We ran ωB97X-D3(BJ) on the gas-phase reaction Al(CH3)3 + Si(NH2)(OSiH3)3 → Al(CH3)2(NH2) + Si(CH3)(OSiH3)3 (second reactant: a molecular model of an amino group on oxide; surface modeled: silicon oxynitride) and found that its activation entropy at 298 K and 1 bar relative to the separated reactants on the singlet surface is -243.6 J/(mol K) and its vibrational zero-point component of Δ‡H on the singlet PES referenced to the separated reactants is 15.6 kJ/mol.
We ran ωB97X-D3(BJ) on the gas-phase reaction HfCl4 + SiH(OSiH3)3 → HfHCl3 + SiCl(OSiH3)3 (second reactant: a molecular model of a hydride; surface modeled: silica) (remark: another of the model's groups binds in the highest saddle, which may lie too low) and found that its activation entropy at 298 K and 1 bar relative to the separated reactants on the singlet surface is -203.8 J/(mol K) and its vibrational zero-point component of Δ‡H on the singlet PES referenced to the separated reactants is 6.3 kJ/mol.
When the gas-phase abstraction Ga(CH3)3 + OH → Ga(CH2)(CH3)2 + H2O is calculated with ωB97X-D3(BJ), the entropy change from separated reactants to the transition state on the doublet potential energy surface at 298 K and 1 bar is -142.4 J/(mol K) and the ZPE correction to the doublet barrier height measured from the isolated reactants is -0.9 kJ/mol.
When the gas-phase silylation TiCpCl3 + SiH4 → Ti(SiH3)Cl3 + CpH is calculated with ωB97X-D3(BJ), the activation entropy at 298 K and 1 bar relative to the separated reactants on the singlet surface is -149.3 J/(mol K) and the vibrational zero-point component of Δ‡H on the singlet PES referenced to the separated reactants is -2.1 kJ/mol.
We ran ωB97X-D3(BJ) on the gas-phase reaction MoOCl4 + CH3OH → MoO(CH3O)Cl3 + HCl and found that its activation entropy at 298 K and 1 bar relative to the separated reactants on the singlet surface is -161.1 J/(mol K) and its vibrational zero-point component of Δ‡H on the singlet PES referenced to the separated reactants is -8.2 kJ/mol.
We ran ωB97X-D3(BJ) on the vapor-phase ligand metathesis of CuCl with Si2H6 giving CuH and SiH3SiH2Cl and found that its activation entropy at 298 K and 1 bar relative to the separated reactants on the singlet surface is -136.4 J/(mol K) and its vibrational zero-point component of Δ‡H on the singlet PES referenced to the separated reactants is 1.9 kJ/mol.
We ran ωB97X-D3(BJ) on the vapor-phase ligand metathesis of Al(CH3)2Cl with SiH2Cl2 giving AlH(CH3)Cl and SiHCl2CH3 and found that its activation entropy at 298 K and 1 bar relative to the separated reactants on the singlet surface is -191.8 J/(mol K) and its vibrational zero-point component of Δ‡H on the singlet PES referenced to the separated reactants is 10.6 kJ/mol.
When the gas-phase abstraction Ti(N(CH3)2)3Cp + H → Ti(CH3NCH2)(N(CH3)2)2Cp + H2 is calculated with ωB97X-D3(BJ), the entropy change from separated reactants to the transition state on the doublet potential energy surface at 298 K and 1 bar is -102.8 J/(mol K) and the ZPE correction to the doublet barrier height measured from the isolated reactants is -3.7 kJ/mol.
When the gas-phase reaction SiCl3(CH2CH2CH3) + Si(O)(OSiH3)3 → SiCl3(CHCH2CH3) + Si(OH)(OSiH3)3 (second reactant: a molecular model of a non-bridging oxygen, which is an Si-O radical; surface modeled: silica) is calculated with ωB97X-D3(BJ), the entropy change from separated reactants to the transition state on the doublet potential energy surface at 298 K and 1 bar is -222.4 J/(mol K) and the ZPE correction to the doublet barrier height measured from the isolated reactants is -5.7 kJ/mol.
When the gas-phase conversion of TiBr4 to Ti(SiCl3)Br3 via silylation by Si2Cl6 with release of SiBrCl3 is calculated with ωB97X-D3(BJ), the activation entropy at 298 K and 1 bar relative to the separated reactants on the singlet surface is -192.8 J/(mol K) and the vibrational zero-point component of Δ‡H on the singlet PES referenced to the separated reactants is 1.2 kJ/mol.
We ran ωB97X-D3(BJ) on the formation of SiBr3 and CH3Br from SiBr4 and CH3 via gas-phase abstraction and found that its entropy change from separated reactants to the transition state on the doublet potential energy surface at 298 K and 1 bar is -119.0 J/(mol K) and its ZPE correction to the doublet barrier height measured from the isolated reactants is 12.8 kJ/mol.
When the gas-phase reaction SiHCl3 + HN(CH3)2 → SiHCl2N(CH3)2 + HCl is calculated with ωB97X-D3(BJ), the activation entropy at 298 K and 1 bar relative to the separated reactants on the singlet surface is -170.4 J/(mol K) and the vibrational zero-point component of Δ‡H on the singlet PES referenced to the separated reactants is -0.1 kJ/mol.
We ran ωB97X-D3(BJ) on the gas-phase ligand-exchange reaction Co(CH2CHCH2)(CO)3 + SiH3N(CH3)2 → Co(N(CH3)2)(CO)3 + SiH3CH2CHCH2 and found that its Δ‡S at 298 K and 1 bar (triplet path, vs. separated reactants) is -163.9 J/(mol K) and its zero-point correction to the triplet barrier height measured from the separated reactants is -6.9 kJ/mol.
We ran ωB97X-D3(BJ) on the gas-phase oxidative addition of NH3 to RhCl3 to form RhH(NH2)Cl3 (remark: a ground state's spin is unsure) and found that its Δ‡S at 298 K and 1 bar (triplet path, vs. separated reactants) is -144.6 J/(mol K) and its zero-point correction to the triplet barrier height measured from the separated reactants is -4.6 kJ/mol.
When the gas-phase reaction Ga(CH3)3 + HCOOH → Ga(HCOO)(CH3)2 + CH4 is calculated with ωB97X-D3(BJ), the activation entropy at 298 K and 1 bar relative to the separated reactants on the singlet surface is -177.4 J/(mol K) and the vibrational zero-point component of Δ‡H on the singlet PES referenced to the separated reactants is -2.6 kJ/mol.
When the gas-phase reaction CoCp(CO)2 + Si(OH)4 → Co(OSi(OH)3)(CO)2 + CpH (second reactant: a molecular model of a silanol, in a model with no Si-H; surface modeled: silica) is calculated with ωB97X-D3(BJ), the activation entropy at 298 K and 1 bar relative to the separated reactants on the singlet surface is -176.5 J/(mol K) and the vibrational zero-point component of Δ‡H on the singlet PES referenced to the separated reactants is -11.0 kJ/mol.
We ran ωB97X-D3(BJ) on the bimolecular gas-phase abstraction step H + AlCl3 → AlCl2 + HCl and found that its entropy change from separated reactants to the transition state on the doublet potential energy surface at 298 K and 1 bar is -80.2 J/(mol K) and its ZPE correction to the doublet barrier height measured from the isolated reactants is 10.1 kJ/mol.
When the bimolecular gas-phase abstraction step H + HfCl4 → HfCl3 + HCl is calculated with ωB97X-D3(BJ), the entropy change from separated reactants to the transition state on the doublet potential energy surface at 298 K and 1 bar is -69.0 J/(mol K) and the ZPE correction to the doublet barrier height measured from the isolated reactants is 13.6 kJ/mol.
When the gas-phase reaction MoO2Br2 + C6H5OH → MoO(OC6H5)(OH)Br2 (second reactant: a molecular model of a phenolic hydroxyl; surface modeled: an oxidised carbon mask, or a resist) is calculated with ωB97X-D3(BJ), the activation entropy at 298 K and 1 bar relative to the separated reactants on the singlet surface is -177.5 J/(mol K) and the vibrational zero-point component of Δ‡H on the singlet PES referenced to the separated reactants is -8.8 kJ/mol.
We ran ωB97X-D3(BJ) on the vapor-phase ligand metathesis of MoO2Cl2 with Si2H6 giving MoH(O)2Cl and SiH3SiH2Cl and found that its activation entropy at 298 K and 1 bar relative to the separated reactants on the singlet surface is -156.8 J/(mol K) and its vibrational zero-point component of Δ‡H on the singlet PES referenced to the separated reactants is 4.0 kJ/mol.
We ran ωB97X-D3(BJ) on the formation of InF2 and CH3F from InF3 and CH3 via gas-phase abstraction and found that its entropy change from separated reactants to the transition state on the doublet potential energy surface at 298 K and 1 bar is -100.9 J/(mol K) and its ZPE correction to the doublet barrier height measured from the isolated reactants is 9.4 kJ/mol.
We ran ωB97X-D3(BJ) on the gas-phase reaction Si(CH3)2(N(CH3)2)2 + Si(OH)(OSiH3)3 → Si(CH3)2(N(CH3)2)(OSi(OSiH3)3) + HN(CH3)2 (second reactant: a molecular model of a lone silanol; surface modeled: silica) and found that its activation entropy at 298 K and 1 bar relative to the separated reactants on the singlet surface is -250.3 J/(mol K) and its vibrational zero-point component of Δ‡H on the singlet PES referenced to the separated reactants is 17.2 kJ/mol.
When the insertion reaction WF6 + SiF2 → W(SiF3)F5 in the gas phase is calculated with ωB97X-D3(BJ) (ωB97X-V for some structures), the activation entropy at 298 K and 1 bar relative to the separated reactants on the singlet surface is -144.1 J/(mol K) and the vibrational zero-point component of Δ‡H on the singlet PES referenced to the separated reactants is 3.1 kJ/mol.
We ran ωB97X-D3(BJ) on the gas-phase reaction Si(CH3)3(N(CH3)2) + Si(OH)(OSiH3)3 → Si(CH3)3(OSi(OSiH3)3) + HN(CH3)2 (second reactant: a molecular model of a lone silanol; surface modeled: silica) and found that its activation entropy at 298 K and 1 bar relative to the separated reactants on the singlet surface is -242.6 J/(mol K) and its vibrational zero-point component of Δ‡H on the singlet PES referenced to the separated reactants is 15.5 kJ/mol.
When the vapor-phase ligand metathesis of Ta(CH3)3Cl2 with SiH2Cl2 giving Ta(CH3)2Cl3 and SiH2ClCH3 is calculated with ωB97X-D3(BJ), the activation entropy at 298 K and 1 bar relative to the separated reactants on the singlet surface is -191.8 J/(mol K) and the vibrational zero-point component of Δ‡H on the singlet PES referenced to the separated reactants is 7.9 kJ/mol.
We ran ωB97X-D3(BJ) on the gas-phase reaction Si(CH3)2(N(CH3)2)2 + Si(OH)(CH3)(OSiH3)2 → Si(CH3)(OSiH3)2(OSi(CH3)2(N(CH3)2)) + HN(CH3)2 (second reactant: a molecular model of a silanol beside a methyl; surface modeled: a low-k organosilicate) and found that its activation entropy at 298 K and 1 bar relative to the separated reactants on the singlet surface is -236.3 J/(mol K) and its vibrational zero-point component of Δ‡H on the singlet PES referenced to the separated reactants is 15.7 kJ/mol.
When the gas-phase reaction SiHCl3 + N2H4 → SiHCl2NHNH2 + HCl is calculated with ωB97X-D3(BJ), the activation entropy at 298 K and 1 bar relative to the separated reactants on the singlet surface is -162.4 J/(mol K) and the vibrational zero-point component of Δ‡H on the singlet PES referenced to the separated reactants is 1.0 kJ/mol.
We ran ωB97X-D3(BJ) on the gas-phase conversion of Al(CH3)3 to Al(SiH3)(CH3)2 via silylation by SiH4 with release of CH4 and found that its activation entropy at 298 K and 1 bar relative to the separated reactants on the singlet surface is -134.5 J/(mol K) and its vibrational zero-point component of Δ‡H on the singlet PES referenced to the separated reactants is 3.6 kJ/mol.
When the bimolecular gas-phase abstraction step O + SiH2Cl2 → SiHCl2 + OH is calculated with ωB97X-D3(BJ), the Δ‡S at 298 K and 1 bar (triplet path, vs. separated reactants) is -100.6 J/(mol K) and the zero-point correction to the triplet barrier height measured from the separated reactants is -9.8 kJ/mol.
We ran ωB97X-D3(BJ) on the formation of Mo(SiH3O)(OH)F2 from MoO2F2 and SiH4 via gas-phase addition and found that its activation entropy at 298 K and 1 bar relative to the separated reactants on the singlet surface is -145.9 J/(mol K) and its vibrational zero-point component of Δ‡H on the singlet PES referenced to the separated reactants is 0.7 kJ/mol.
When the gas-phase conversion of WOF4 to WO(SiH3)F3 via silylation by SiH4 with release of HF is calculated with ωB97X-D3(BJ) (ωB97X-V for some structures), the activation entropy at 298 K and 1 bar relative to the separated reactants on the singlet surface is -129.3 J/(mol K) and the vibrational zero-point component of Δ‡H on the singlet PES referenced to the separated reactants is -2.0 kJ/mol.
When the gas-phase reaction MoOF4 + SiH3OH → Mo(OSiH3)(OH)F4 (second reactant: a molecular model of a lone silanol, in its smallest model; surface modeled: silica) is calculated with ωB97X-D3(BJ) (ωB97X-V for some structures), the activation entropy at 298 K and 1 bar relative to the separated reactants on the singlet surface is -170.5 J/(mol K) and the vibrational zero-point component of Δ‡H on the singlet PES referenced to the separated reactants is -3.6 kJ/mol.